Calculated properties

crystal; symmetry; system; theory; remark; result
HfZrO4; Pc; S on O's site, on the O site with 2 Hf + 2 Zr neighbours at a mean 2.19 Å, net spin 1 μB at charge +5 and 0 μB at charge +4, in a metastable form at charge +5; HISS; "it has rearranged away from the named sites; one charge is never the lowest (negative U); an unsure charge correction; a lower structure may be missing; the host also self-traps holes; such values missed their lab check"; vertical photoionization energy (hole release from charge +5) 1.85 eV
amorphous multicomponent oxide with In, Ga and Zn cations in a mole ratio of 2:1:1; -; "O atom (bonded to 2 In and 2 Ga; 2.57 Å from the defect) at an O vacancy with one H 2.1 Å away (charge -1; as H on metal; the missing O was bonded to 2 Ga and 1 Zn; the metals nearest to the vacant site are Ga at 1.6 Å, Zn at 1.9 Å, Ga at 1.9 Å, Ga at 2.7 Å and Zn at 3.4 Å)"; r²SCAN; "not checked against measurements; a learned potential made the glass; it may ionize in a larger cell; metals trap two of the electrons, and in HSE06 such forms are almost never as stable as charge +1; without the cell's charged background, about 0.2 eV higher per unit of positive charge; with the core hole its sign may differ"; "initial-state O 1s binding-energy shift (relative to its element's mean in the defect-free film) 0.33 eV; initial-state O 1s binding-energy shift (relative to the same atom without the defect) 0.07 eV"
F-43m GaP host with selenium incorporated at 3.12% of the phosphorus lattice positions (7.7×10²⁰ cm⁻³); -; regularly spaced neutral dopants, constrained to the pristine r2SCAN cell, no SO coupling; r²SCAN; not checked against measurements; "energy of the conduction valley at L relative to the band edge (undoped host) 0.184 eV; change on doping in the energy of the conduction valley at L relative to the band edge 0.035 eV; energy of the conduction valley at Γ relative to the band edge (undoped host) 0.486 eV; change on doping in the energy of the conduction valley at Γ relative to the band edge -0.008 eV"
amorphous In-Ga mixed oxide with a molar In-to-Ga ratio of 2:1; -; "O atom (neighbours Ga at 1.97 Å (which has 4 O), In at 2.17 Å (5 O), In at 2.22 Å (6 O), In at 2.24 Å (5 O); 2.65 Å from the defect) at an O vacancy (charge 0; the missing O was bonded to 4 In; nearest metals In at 1.8 Å, In at 1.9 Å, In at 2.4 Å, In at 2.5 Å and Ga at 3.5 Å)"; r²SCAN with a full core hole; "such values missed their lab check; a learned potential made the glass"; "shift of the onset of the O K-edge absorption (relative to the same atom without the defect) -0.20 eV; shift of the centroid of the O K-edge absorption (relative to the same atom without the defect) -0.19 eV"
reaction Rh(CH2CHCHCH2)(Cp)* + O* → Rh(cyclo[CCHCHCHCH])(CH2CHCHCH2)* + OH* on Rh(111) precovered with 10.2 O per nm²; -; slab cell with a surface area of 1.57 nm²; harmonic transition-state theory on rev-vdW-DF2; "this method missed its lab check on clean surfaces' barriers; an adsorbate's ring lies on the surface, and has nearly left its metal; the barrier may be too high, as the path starts above the reactants' lowest state; may be too fast, as any rise to the separated fragments isn't counted"; "log10 of the forward rate constant in s⁻¹ (200 °C, per site at unit coverages) -2.3; log10 of the forward rate constant in s⁻¹ (300 °C, per site at unit coverages) 0.6; log10 of the forward rate constant in s⁻¹ (400 °C, per site at unit coverages) 2.6"
Ir atom dissolved interstitially in amorphous ZrSiO4; -; q = -1, EF = Eg/2 above the VBM, average of the lowest-energy sites of all cells; HSE06 on r²SCAN geometries; "not checked against measurements; a learned potential made the glass"; solution energy (against a free Ir atom) -1.81 eV
bilayer of α-In2Se3-type In2S3 (fourfold side down) on α-In2Se3-type In2S3 (fourfold side up) in AcBbA AbBcA stacking; -; P = 4 GPa along the layer normal, ABC notation starting at the bottom, uppercase for anion sites; r²SCAN+rVV10; "not checked against measurements; a layer's own planes slip at some shifts, so it may keep its form only by symmetry"; "energy (enthalpy) relative to AcBbA BcCaB stacking 322.71 meV per unit cell; interlayer spacing between the facing atomic planes 3.300 Å"
amorphous In-Zn mixed oxide with a molar In-to-Zn ratio of 2:1; -; "O atom (bonded to 1 In and 3 Zn; 3.43 Å from the defect) at an O vacancy holding one H (charge +1; as H on metal; the missing O was bonded to 3 In and 1 Zn; nearest metals In at 2.1 Å, Zn at 2.4 Å, In at 2.6 Å, In at 2.7 Å and In at 3.0 Å)"; HSE06 on r²SCAN geometries; "such values missed their lab check; a learned potential made the glass; includes a lasting rearrangement of the glass"; quadrupole coupling C_Q of ¹⁷O 2.03 MHz
reaction 8 AlH3(N(CH3)3)(g) + 1/2 [RuCl4]2(g) → RuAl6(s) + 2 AlHCl2(g) + 8 N(CH3)3(g) + 11 H2(g); -; -; rev-vdW-DF2; this method missed its lab check, putting depositions too far uphill; "electronic reaction energy -6.77 eV; reaction free energy with each gas at 1 bar (200 °C) -14.64 eV; reaction free energy with each gas at 1 bar (300 °C) -16.15 eV; reaction free energy with each gas at 1 bar (400 °C) -17.68 eV"
polar orthorhombic HfO2 (S.G. 29, Pca21), 3.12% O site vacancies, uncompensated; -; (111)-oriented film under 0% in-plane biaxial strain, Hf32O62 cell, homogeneous polarization reversal in which the polar layers become spacers and the spacers become polar; r²SCAN+rVV10; "this method missed its lab check; another path to the same state is lower; real films switch at far lower fields"; "intrinsic coercive field from the path's steepest slope (forward) 17.6 MV/cm; intrinsic coercive field from the path's steepest slope (backward) 14.4 MV/cm"
Si(100)-(2×1), with one H on each dimer atom; -; "reaction Si-H* + Co(iPr-amd)2 → Si-Co(iPr-amd)* + HiPr-amd (ligand exchange on a hydrogen-ended surface; iPr-amd = N,N'-diisopropylacetamidinato), 1.18 nm² cell"; HSE06-D3(BJ)//r²SCAN+rVV10; "not checked against measurements; a structure isn't fully relaxed; crowded by its periodic images"; transition-state energy (relative to the separated reactants) -0.29 eV
α-quartz SiO2(10-10) with 7.6 vicinal silanols per nm²; -; etch step (*O)3Si(OH) + HCl(g) → (*O)2SiCl(OH) + *OH (HCl breaking the Si-O back bond), A_cell = 1.31 nm²; transition-state theory on rev-vdW-DF2//r²SCAN+rVV10; r2SCAN+rVV10 missed its lab check on barriers; "log10 of the rate of crossing the barrier in s⁻¹ (from the gas at 1 Torr, per free site, 25 °C) -27.6; log10 of the rate of crossing the barrier in s⁻¹ (from the gas at 1 Torr, per free site, 250 °C) -14.8; log10 of the rate of crossing the barrier in s⁻¹ (from the gas at 1 Torr, per free site, 600 °C) -7.8; log10 of the rate constant of crossing the barrier in s⁻¹ (from the adsorbed state, 25 °C) -23.4; log10 of the rate constant of crossing the barrier in s⁻¹ (from the adsorbed state, 250 °C) -8.0; log10 of the rate constant of crossing the barrier in s⁻¹ (from the adsorbed state, 600 °C) 0.1"
clean (111) surface of nickel; -; band of the antisymmetric Mo-O stretch of O bonded to Mo and Ni (one mode per cell) at the reacting site after the step MoO2Cl2 → MoO2Cl* + Cl*, 0.8 nm² per periodic cell; r²SCAN+rVV10; "such values missed their lab check in r2SCAN+rVV10; the product may have lower forms"; harmonic wavenumber 804 cm-1
SiC; F-43m; Se on Si's site at the intrinsic stacking fault on (111), charge 0; r²SCAN (VASP); "not checked against measurements; the charge may not stay on the guest; a lower structure may be missing"; "segregation energy (on the site nearest the fault plane, negative if bound) -0.056 eV; change in the fault energy per 1% of sites (of the Si sites, estimated for a dilute random solution) 7.1 mJ/m²"
the aqueous cleavage of the Si-O bond of Si(OH)3-OH by water (helped by NH3); -; 3 further explicit waters, etchant at 1 mol/L, associative path; LC-ωPBE-D3(BJ)/SMD//B3LYP-D4; "this method missed its lab check; in ωB97M-V/SMD it lies below a neighboring minimum, so is no barrier from that side"; "Gibbs energy of the second transition state relative to the separated reactants (H transfer, 25 °C) 49.7 kJ/mol; Gibbs energy of the third transition state relative to the separated reactants (H transfer, 25 °C) 49.9 kJ/mol"
amorphous HfO2 surface carrying 6.7 × 10¹⁴ OH/cm²; -; "band of the bend of OH bonded to two Hf (mixed with the Hf-O stretch of OH bonded to two Hf; symmetric Hf-O stretch of OH bonded to two Hf; the 6th highest in wavenumber of 7 such; one mode per cell) at the reacting site after the step O-HfCl3* + H2O → O-HfCl2(OH)* + HCl (earlier: HfCl4 binds at O-H and loses Cl as HCl), 1.2 nm² per periodic cell"; PBEsol; "not checked against measurements; one small patch, and a learned potential made the glass; the product may have lower forms; rough, from few k-points"; infrared intensity (per cell, summed over both in-plane directions) 80 km/mol
O-site C with added H close to the a-Al2O3/a-InGaZn4O7 interface; -; in the amorphous InGaZn4O7, 6.6 Å away from interface 1; r²SCAN; "one site in one model; includes a wider rearrangement of the stack; an unsure charge correction; the passivant doesn't stay bonded at the defect; its depth differs with its charge; not checked against measurements"; binding energy (positive if bound) relative to a free H atom (Fermi level at the CBM of amorphous InGaZn4O7) 2.88 eV
AsGa; -; defect pair of a N dopant on an As site and a Si dopant on a Ga site, charge -1, Cs symmetry, local vibrational mode: the 2nd highest of 5; RPBE at r²SCAN's lattice; -; harmonic wavenumber (64-site cell, one k-point) 538 cm-1
O on N's site with added H near the interface of Si3N4 on the polar faces of GaN; -; 1.4 Å from the Si3N4/Ga-face GaN(0001) interface (interface 1), on the GaN side; HISS; "one site in one model; its depth differs with its charge; not checked against measurements"; passivation reaction energy (negative if exothermic) exchanging atoms with H2 molecules (Fermi level at mid-gap of GaN) -0.58 eV
amorphous In-Zn mixed oxide with a molar In-to-Zn ratio of 1:5; -; "Zn atom (neighbours O at 1.93, 1.94 and 2.02 Å; H at 1.71 Å; nearest metal Zn at 2.73 Å; 1.71 Å from the defect) at an O vacancy holding one H (charge +1; as H on metal; the missing O was bonded to 4 Zn; nearest metals Zn at 1.9 Å, Zn at 2.0 Å, Zn at 2.1 Å, Zn at 2.1 Å and Zn at 3.5 Å)"; r²SCAN; "such values missed their lab check; a learned potential made the glass"; "quadrupole coupling C_Q of ⁶⁷Zn -15.9 MHz; field-gradient asymmetry η 0.20"
β-Si3N4(0001) with NH2 and NH coverages of 6.0 and 6.0 nm⁻²; -; etch step (*N)2(*NH)Si(CH3) + HF(g) + H2O(g) → (*N)2SiF(CH3)···*NH2 + H2O(g) (HF adding across the Si-N back bond (to *NH), with H2O as the proton's relay), A_cell = 1.50 nm²; HSE06-D3(BJ)//r²SCAN+rVV10; "not checked against measurements; a better way to the gas may need less"; desorption energy of the gaseous product 0.68 eV
Ge(110) with a single hydrogen atom chemisorbed on each first-layer germanium atom; -; etch step (*Ge)(*GeH)2GeH + HF(g) + H2O(g) → (*GeH)2GeHF + *GeH + H2O(g) (HF breaking the Ge-Ge back bond, with H2O as the proton's relay), A_cell = 1.36 nm²; transition-state theory on rev-vdW-DF2//r²SCAN+rVV10; "r2SCAN+rVV10 missed its lab check on barriers; this method's largest rise lies between other states"; "log10 of the rate constant of crossing the barrier in s⁻¹ (from the adsorbed state, 25 °C) -13.9; log10 of the rate constant of crossing the barrier in s⁻¹ (from the adsorbed state, 250 °C) -3.7; log10 of the rate constant of crossing the barrier in s⁻¹ (from the adsorbed state, 600 °C) 1.6"
amorphous multicomponent oxide with In, Ga and Zn cations in a mole ratio of 1:2:1; -; "Zn atom (with a share of the trapped electrons; neighbours O at 1.93, 2.00 and 2.05 Å; nearest metal Zn at 2.53 Å; 3.89 Å from the defect) at interstitial H (charge -1; as a hydroxyl; nearest metals Ga at 2.5 Å, In at 2.7 Å, In at 3.0 Å, Ga at 3.1 Å and Zn at 3.1 Å)"; HSE06 on r²SCAN geometries; "such values missed their lab check; a learned potential made the glass; it may ionize in a larger cell; metals trap two of the electrons, and in HSE06 such forms are almost never as stable as charge +1"; "quadrupole coupling C_Q of ⁶⁷Zn -14.3 MHz; field-gradient asymmetry η 0.86"
pre-reactive complex for gas-phase ligand exchange between InF3 and GeH4 to form InHF2 and GeH3F; -; spin multiplicity 1; ωB97X-D3(BJ); -; "In-F distance (bond that the reaction breaks) 1.94 Å; In-F Mayer bond order (bond that the reaction breaks) 0.81; Ge-H distance (bond that the reaction breaks) 1.59 Å; Ge-H Mayer bond order (bond that the reaction breaks) 0.73; In-H distance (bond that the reaction forms) 2.07 Å; In-H Mayer bond order (bond that the reaction forms) 0.21"